DFT results

orthorhombic ordered BaSe0.25Te0.75 in No. 65, +0.8% biaxial strain in the (001) plane / HSE06 / calculated band gap: 2.38 eV
ZrTi3Se8 in R-3m / rVV10 / elastic constant C33: 40.17 GPa / elastic constant C44: 2.92 GPa / Poisson's ratio (Hill average): 0.325
Sc3PTe2 in I4/mmm / PBEsol / volume: 22.4 Å³/atom
Rb2Li2CaZnSe4 in C222 / PBEsol+D3(BJ) / energy of formation: -1.32 eV/atom